r2SCAN+rVV10 run on (2×1)-reconstructed Ge(100) with SH/H-capped dimers (one of each per dimer), every SH on the same side of the row, etch step (*Ge)2(*GeH)Ge(SH) + H2O(g) + H2O(g) → (*Ge)(*GeH)Ge(OH)(SH) + *GeH + H2O(g) (H2O breaking the Ge-Ge back bond, with a second H2O as the proton's relay), at a site where one Ge atom starts bonded to S at 2.26, Ge at 2.45, Ge at 2.46, Ge at 2.50 Å, 1.28 nm² cell finished: length of the new Ge-O bond in the product = 1.80 Å, length of the new Ge-H bond in the product = 1.53 Å